DFT results

InBNSb (R3m) / PET-MAD-S 1.6 (machine-learned potential) / V/N 17 Å³/atom
ordered WS0.5Se1.5 (C2/m), free-standing 2D crystal, 2-layer / r2SCAN+D3(BJ) / EA 3.9 eV
β-HgS, (110) surface plane, film thickness 10.4 Å / PW91 / ionization energy 5.5 eV [experiment: HgS (phase not stated): ionisation energy 5.9 eV (photoelectric threshold)]
Ta6Mo (C2/m), (001) surface plane, film thickness 14.5 Å / DFT-PBEsol / DOS within ~0.2 eV of EF 1.086 states/eV per atom